Simulation summary

Crystal; Symmetry; Method; Result
perovskite CaMnO₃; Pnma, orthorhombic; r2SCAN; calculated Kane energy at the minimum direct band gap 0.04 eV
MnFeSi₂; P2₁, monoclinic; OFR2; mean atomic volume 10.9 Å3/atom